Simulation summary

Q: What does rMS-RPBEl give for the H2InO5P(0 0 1) surface in P-1, #2 (slab thickness = 13.0 Å)?
A: The E_vac − E_VBM is 7.08 eV.

Q: What does PBEsol+SOC give for a nanosheet of I4MoOTl in C2, #5 (1 monolayer) (remark: not the ground state)?
A: The largest atomic spin magnetic moment is 0.759 μ_B and the largest magnitude of the atomic orbital moment μL is 0.064 μ_B.

Q: What does r2SCAN+D3(BJ) give for BrClI2Zr2 in P1, #1?
A: The directionally averaged hole effective mass (harmonic mean) is 1.068 m_e, the polycrystalline shear modulus in the Voigt-Reuss-Hill approximation is 15.57 GPa, the VRH-averaged elastic modulus E is 38.58 GPa, the formation energy referenced to the Cm phases of ZrICl and ZrIBr is 1.849 meV atom⁻¹ and the Voigt-Reuss-Hill Poisson ratio ν_VRH is 0.239.

Q: What does GGA-PBEsol give for Ca substituting for In in L12 Pt3In in Pm-3m (1 in 8)?
A: The near-Fermi-level density of states (DOS, window half-width ≈ 0.4 eV) is 0.702 states/eV per atom.

Q: What does MACE-MPA-0 (machine-learned potential) give for the Cd3HgS3Se(0 1 0) surface in Cm, #8 (slab thickness = 10.4 Å)?
A: The surface energy σ is 0.22 J/m^2.

Task: estimate the GGA-PBEsol result for the AlPt6Y2(0 0 1) surface in C2/m, #12 (slab thickness = 6.0 Å).
Answer: surface energy σ 1.07 J/m^2

Task: estimate the DD-r2SCANH result for W on the Sb site (WSb) (5-fold site) in orthorhombic S3Sb2 (1-in-16 replacement).
Answer: computed E_gap (HOMO-LUMO) 0.750 eV, net spin magnetization integrated over the cell 3 μ_B and largest atomic spin magnetic moment 1.997 μ_B

Task: estimate the r²SCAN result for the MgSe3TeZn3(11-20) surface in R3m, #160 (slab thickness = 4.1 Å).
Answer: conduction band minimum below the vacuum level 3.00 eV